First-principles data

We ran r²SCAN ΔSCF on r²SCAN+rVV10 geometries on a surface Zr atom (bonded to 7 O, and to O of the adsorbate; 1.2 Å below the adsorbate-free surface's top heavy atom) beside the adsorbed product of the step OH* + MeSO3H → O3SMe* + H2O on hydroxylated m-ZrO$_{2}$($\bar{1}$11) slab with 4.5 bridge-bonded OH per nm² of surface (areal coverage of 0.75 per square nanometer) (remark: its lab check passed, but had no case like this; the product may have lower forms; less sure for a transition metal in a compound) and found that its Zr 3d5/2 chemical shift referenced to the substrate's own Zr 3d5/2 line is 0.46 eV, its Zr 3d5/2 CLS in the initial-state approximation, relative to the substrate peak is 0.40 eV and its screening component of the substrate-referenced zirconium 3d5/2 binding-energy shift is 0.06 eV.